Computed values

cerium-doped ZrO₂ in the polar Pca2_1 phase, Ce on 12.5% of cation sites, (001) epitaxial film, biaxial strain of 0%, alloy modelled by one Zr₂₈Ce₄O₆₄ SQS, spatially uniform switching where the spacer layers turn polar and the polar layers turn into spacers
functional: LDA
remark: not checked against measurements
switching barrier: 19.0 meV per formula unit
energy of the reversed state relative to the start, with the dopants left in place: 5.2 meV per formula unit
spontaneous polarization (half the charge switched along c): 48.6 μC/cm²

amorphous oxide of Ga and Zn in the atomic ratio 2:1, O atom (bonded to 2 Ga and 1 Zn; 2.99 Å from the defect) at an O vacancy holding one H (charge -1; as H on metal; the missing O was bonded to 3 Ga; nearest metals Ga at 1.6 Å, Ga at 1.7 Å, Ga at 2.2 Å, Zn at 3.3 Å and Ga at 3.5 Å)
functional: r²SCAN
remark: not checked against measurements; a learned potential made the glass; metals trap two of the electrons; without the cell's charged background, about 0.2 eV higher per unit of positive charge; with the core hole its sign may differ
initial-state O 1s binding-energy shift (relative to its element's mean in the defect-free film): -0.18 eV
initial-state O 1s binding-energy shift (relative to the same atom without the defect): -0.28 eV

bare θ-TaN(0001), ending in Ta, ordered monolayer of the phosphonic acid C4H11O3P (R-PO(OH)2 → RPO3H* + ½ H2, R = butyl), 3.36 molecules per nm², 1 per cell
functional: BEEF-vdW on rev-vdW-DF2 geometries
remark: this kind of calculation missed its lab check; such changes were mostly too negative; a packing that reacted further is lower, so the layer may not last
change in work function on coating: -2.85 eV

reaction MoCp2Cl2* → Mo(cyclo[CCHCHCHCH])CpCl2* + H* on Mo(110) precovered with 5.7 CH3 per nm², cell cross-section 1.75 nm^2
functional: RPBE//rev-vdW-DF2
energy of the transition state less that on the clean surface, both relative to the gas: 2.07 eV

(110)-oriented AlAs surface, otherwise free of adsorbates, reaction SiH3* → SiH2* + H* (decomposition of an adsorbed fragment; the group's H moves to a surface Al atom that is two bonds from its site, and its Si atom bonds to a surface As atom that is three or more bonds from its site) at two bonded surface atoms (Al-SiH3 and As-H), slab area 1.36 nm² per cell
functional: transition-state theory on rev-vdW-DF2//r2SCAN+rVV10
remark: r2SCAN+rVV10 missed its lab check on barriers
log10 of the rate constant of crossing the barrier in s⁻¹ (400 °C): 6.2
log10 of the rate constant of crossing the barrier in s⁻¹ (550 °C): 7.1
log10 of the rate constant of crossing the barrier in s⁻¹ (700 °C): 7.8

gas-phase dissociative electron attachment e⁻ + MoOCl(OiPr) → MoOCl⁻ + OiPr
functional: CCSD(T)//ωB97X-D3(BJ)
remark: not checked against measurements; some of this molecule's thresholds have a large triples correction; a ground state's spin is unsure
thermochemical threshold energy at 0 K: 2.79 eV

N_O point defect close to the interface of amorphous HfO₂ on amorphous InGaZn₄O₇, 0.7 Å into the amorphous HfO2 from interface 2, at a site bonded to 3 Hf, Fermi level at the VBM of amorphous InGaZn4O7, against N2 molecules and O2 molecules
functional: HISS
remark: one site in one model; not checked against measurements
formation energy (charge 0): 5.45 eV
formation energy (charge -1): 8.23 eV

thermal ALD of MoSi₂ from MoBr₄ followed by SiHCl₃ and then H₂ on the Si-terminated h-MoSi₂(101̄1) surface, doses: 10 Pa for 2 s then 100 Pa for 10 s then 100 Pa for 10 s, with 5 s purges
functional: a mean-field microkinetic model on optB88-vdW//rev-vdW-DF2 (worse than guessing on published processes)
remark: this model missed its lab check; growth from the precursor alone may be false; some by-products' volatility is assumed; saturation is unsure, as dense layers rebuild the surface; no growth of MoSi2, with solid MoBr2 favoured; that may be false, as this functional puts deposition too far uphill; not yet steady
net Mo growth per cycle (100 °C): 0.00 atoms/nm²
net Si growth per cycle (100 °C): 0.00 atoms/nm²

amorphous In-Zn oxide (In:Zn = 1:5), O atom (bonded to 4 Zn; 2.89 Å from the defect) at an O vacancy (charge +2; the missing O was bonded to 4 Zn; nearest metals Zn at 1.9 Å, Zn at 1.9 Å, Zn at 2.1 Å, Zn at 2.3 Å and Zn at 3.4 Å)
functional: r²SCAN
remark: such values missed their lab check; a learned potential made the glass; includes a lasting rearrangement of the glass
quadrupole coupling C_Q of ¹⁷O: -2.34 MHz
field-gradient asymmetry η: 0.39

HfO2 (Pca21), La on Hf's site next to Ta on Hf's site, charge -1, spin 1/2, about C1 symmetry, nucleus: Ta with 7 O at 1.94 to 2.26 Å, part of the defect and with the most spin
functional: HSE
remark: the electron may be partly the host's own
net spin on the atom (in its Voronoi cell): 0.673 electrons
net s spin on the atom (in its PAW sphere): 0.085 electrons
net p spin on the atom (in its PAW sphere): 0.003 electrons
net d spin on the atom (in its PAW sphere): 0.651 electrons
net f spin on the atom (in its PAW sphere): 0.001 electrons

freestanding Ga₂O₃ membrane with (010) faces and 10 cation layers, taken from the β polymorph (C2/m), hkl for a 12.2 × 3.0 × 5.8 Å cell, surface substitution of 2 × (2 N for 3 O) per 69 Å² cell per side
functional: r2SCAN+rVV10
remark: not checked against measurements; it may have no barrier to the lower form; only metastable
spacing between cation layers 7 and 8 (counted from the face with the higher vacuum level): 1.454 Å
spacing between cation layers 8 and 9 (counted from the face with the higher vacuum level): 1.614 Å
spacing between cation layers 9 and 10 (counted from the face with the higher vacuum level): 1.132 Å

Pca2_1 Hf₀.₅Zr₀.₅O₂(111) ferroelectric capacitor with Pt(111) electrodes under short-circuit boundary conditions, 6 cation planes thick, ordered alloy, fcc Pt strained to fit the film, abrupt single-domain model, polarization counted from cubic fluorite, with Nb in place of all the outermost cations and 1/2 O added for each outermost cation at its top interface
functional: PBEsol with a finer k-mesh on r2SCAN+rVV10 geometries
remark: not checked against measurements; an electrode reconstructed
energy difference between the polarities (polarized up minus down): 0.08 J/m²

diamond cubic Si, nearest-neighbor Liᵢ–Pt_Si pair, charge -1, spin 1, about Cs symmetry, nucleus: Si with 4 Si at 2.36 Å, 5.96 Å from the atom with the most spin, mean of 4 alike
functional: HSE
remark: the ground state is unsure; sensitive to the k-mesh; the isotropic part lacks core polarization
isotropic ²⁹Si hyperfine coupling a: -16.8 MHz
axial ²⁹Si hyperfine coupling b (A∥ = a + 2b): -1.80 MHz

wurtzite GaN, nearest-neighbor Liᵢ–B_Ga pair, charge +1, Cs symmetry, local vibrational mode: the 3rd highest of 9, in a phonon gap
functional: r²SCAN
share of the mode's kinetic energy (on an N 2.04 Å from the defect's Li): 0.02

the reaction NiCp2* → Ni(cyclo[CCHCHCHCH])(Cp)* + H* on Ni/Si-terminated NiSi(111) precovered with 3.9 I per nm², 1.54 nm² cell
functional: RPBE//rev-vdW-DF2
remark: the reactant is unbound in this method, so this means little
activation barrier from the adsorbed reactant: 1.06 eV

amorphous oxide of In and Ga in the atomic ratio 2:1, Ga atom (bonded to 4 O; 3.48 Å from the defect) at an O vacancy holding one H (charge -1; as H on metal; the missing O was bonded to 3 In and 1 Ga; nearest metals In at 1.9 Å, Ga at 2.1 Å, In at 2.1 Å, In at 2.6 Å and In at 3.3 Å)
functional: HSE06 on r2SCAN geometries
remark: such values missed their lab check; a learned potential made the glass; the structure isn't a minimum in HSE06; it may ionize in a larger cell; metals trap two of the electrons, and in HSE06 such forms are almost never as stable as charge +1
quadrupole coupling C_Q of ⁷¹Ga: 15.4 MHz

hexagonal La₂O₃ (P3̄m1), Bi_La defect, charge +1, spin 1/2, about C3v symmetry, nucleus: La with 7 O at 2.38 to 2.75 Å, 5.32 Å from the atom with the most spin, mean of 3 alike
functional: DD-PBE0 on HSE06 geometries
remark: this charge is never the stable one; the isotropic part lacks core polarization
isotropic ¹³⁹La hyperfine coupling a: 8.50 MHz
axial ¹³⁹La hyperfine coupling b (A∥ = a + 2b): 3.44 MHz

aqueous-phase Si–Br bond breaking induced by the OH⁻ ion in Si(SiH₃)₃–Br (model cluster for halogen-etched silicon), no further explicit solvent waters, etchant at 1 M, direct pathway, no adduct
functional: PBE0-D3(BJ)/SMD//B3LYP-D4
remark: this method missed its lab check; no saddle was found, so a constrained structure stands in for it; with so few waters the separated reactants lie too high, so the etchant seems too reactive
Gibbs energy of the transition state relative to the separated reactants (Si-O forms and Si-Br breaks, 25 °C): 21.7 kJ/mol

α-quartz SiO₂, nearest-neighbor Va_Si–S_O pair, most stable geometry for each charge state
functional: DD-r2SCAN
remark: not checked against measurements
lowest principal value of the elastic dipole (positive if it expands the crystal) (charge +2, Fermi level at the valence band top): -5.9 eV
middle principal value of the elastic dipole (positive if it expands the crystal) (charge +2, Fermi level at the valence band top): -1.9 eV
highest principal value of the elastic dipole (positive if it expands the crystal) (charge +2, Fermi level at the valence band top): 3.6 eV

diamond-cubic Ge, nearest-neighbor N_Ge–Al_Ge pair, most stable geometry for each charge state
functional: HSE
transition level above valence band (0/-2): 0.50 eV
pressure coefficient of the transition level's height above the valence band (0/-2): 26 meV/GPa
pressure coefficient of the transition level's depth below the conduction band (0/-2): 25 meV/GPa

zincblende SiGe (F4̄3m), nearest-neighbor Va_Si–Sn_Ge pair, an ordered alloy, charge +1, spin 1/2, about Cs symmetry, nucleus: Ge with 3 Si at 2.40 to 2.44 Å, 3.86 Å from the atom with the most spin, mean of 2 alike
functional: HSE
remark: sensitive to the k-mesh; rough, as it's sensitive to the k-mesh; the isotropic part lacks core polarization
principal ⁷³Ge hyperfine value (smallest in size): -18.4 MHz
principal ⁷³Ge hyperfine value (middle in size): -18.8 MHz
principal ⁷³Ge hyperfine value (largest in size): -30.7 MHz

Cl_1 on Al(100)
functional: transition-state theory on PBEsol with r2SCAN+rVV10's prefactor
remark: the same calculation in r2SCAN+rVV10 missed its lab check on barriers
rate per path of hopping in the easiest direction (25 °C): 7.7e+10 s⁻¹

freestanding ZrO₂ membrane with (101) faces and 6 cation layers, derived from the tetragonal P42/nmc polymorph, indexed on a 3.6 × 3.6 × 5.2 Å cell, with 2 H2O taken up on each face, doped with 1 Ti for Zr per 45 Å² cell, dopants in the second cation layer
functional: r2SCAN+rVV10
remark: not checked against measurements
mean effective coordination number of Ti: 4.1
mean bond length of Ti: 1.884 Å
mean Bader charge of Ti: 2.31 e
mean change in the bond vectors far from the dopants: 0.02 Å

an extra Cs atom in amorphous Si2N2O, Fermi level at mid-gap
functional: HSE06 on r2SCAN geometries
remark: not checked against measurements; a learned potential made the glass; the guest binds to a flaw of the glass in some cells
most stable charge state: 1 e

beta-Si3N4 (P63/m), Ge on Si's site next to Si on N's site, charge +2, spin 1/2, on the N site with 3 Si at a mean 1.74 Å, about Cs symmetry, nucleus: Si with 3 N at 1.72 to 1.75 Å, 2.5 Å from the atom with the most spin, mean of 2 alike
functional: DD-PBE0 on HSE06 geometries
remark: the isotropic part lacks core polarization
isotropic ²⁹Si hyperfine coupling a: -215 MHz
axial ²⁹Si hyperfine coupling b (A∥ = a + 2b): -21.2 MHz

3C-SiC, nearest-neighbor P_Si–Al_Si pair, 3C polytype, charge state 0, point group Cs
functional: PBEsol at r2SCAN's lattice
mean distance from P to 4 C neighbours (for the defect's P): 1.815 Å

chlorine interstitial (Cl_i) in a-In-Ga-Zn-O with In:Ga:Zn = 4:1:1, site where the defect resides as a chloride anion in charge state -1, Cl coordinated by Zn (2.33 Å), Zn (2.52 Å) and In (2.64 Å), Fermi level at the conduction band minimum, relative to ½Cl₂
functional: r²SCAN
remark: a learned potential made the glass; not checked against measurements; one site in one model; includes a lasting rearrangement of the glass
formation energy (charge -1): -0.92 eV

bare Ir(111), ordered monolayer of the sulfonic acid C6H6O3S (R-SO3H → RSO3* + ½ H2, R = phenyl), 4.49 molecules per nm², 2 per cell
functional: BEEF-vdW on rev-vdW-DF2 geometries
remark: not checked against measurements
work function of the uncoated surface: 5.72 eV

elementary step CH₃CH₂I* → CH₃CHI* + H* on Cl-covered Rh(111) with 6.0 preadsorbed Cl atoms per nm², cell cross-section 1.01 nm^2
functional: r2SCAN+rVV10//rev-vdW-DF2
remark: not checked against measurements; the slab's lower magnetic state isn't used
reaction energy (each species adsorbed separately): 0.24 eV

cubic W (Im3̄m), S randomly substituted for W, 12.0 defects per 100 lattice sites
functional: LDA on PBEsol geometries
remark: not fully relaxed
density of states at the Fermi level: 0.53 states/(eV atom)

cubic Ga₇AlAs₈ (F4̄3m), Wᵢ defect, chemically ordered alloy
functional: r²SCAN
Bader charge of the W atom (defect charge +2): 0.55 e
Bader charge of the W atom (defect charge +1): 0.32 e
Bader charge of the W atom (defect charge 0): 0.22 e

hexagonal ZrB₂ (P6/mmm), Feᵢ defect
functional: r²SCAN
remark: not checked against measurements; may not be converged with the cell's size; it pushes an atom of B off its site
solution energy (against bulk Fe): 7.40 eV